KCuF3 (Pm-3m) / DFT-r2SCAN / D_calc 4.12 g/cc / cohesive energy 3.85 eV atom⁻¹ / D(E_F) 0.191 per eV per atom
CsLuMo2O8 (Pccm) / DFT-HSE06 / calculated bandgap 5.00 eV
Cs3TlSn4 (Cmcm) / DFT-PBE / D_calc 4.42 g/cc / energy relative to competing phases 12 meV/atom / cohesive energy 2.35 eV atom⁻¹
GdMg3Ag4 (Im-3m) / DFT-r2SCAN / volume per atom 20.2 Å³/atom
CuZn2GaSe4 (P-42c) / r²SCAN+rVV10, from the elastic constants / v_L (polycrystal) 4.51 km s⁻¹ / transverse elastic wave velocity v_t of the polycrystalline material 2.37 km s⁻¹ / Θ_D (elastic) 279 K
TlAuSe2 (P4/mbm) / DFT-r2SCAN / total magnetic moment per atom 0.00 μB/atom
KNaSi8 (P2/m) / a learned potential, harmonic, on a structure that the potential relaxed and DFT didn't / lowest zone-center optical phonon frequency (MLIP, imaginary shown as negative) 48 1/cm / highest Γ-point phonon frequency without LO-TO splitting (machine-learning potential) 509 1/cm / lowest cell-doubling zone-boundary phonon frequency (MLIP, imaginary modes shown as negative) 11 1/cm / imaginary soft-mode frequency from an ML potential (most negative value, 0 if none) 0 1/cm / maximum phonon frequency (machine-learning potential) 509 1/cm / average phonon frequency from a machine-learning interatomic potential 279 1/cm
RbVCl3 (P6_3/mmc) / DFT-HSE06 / calculated bandgap 4.40 eV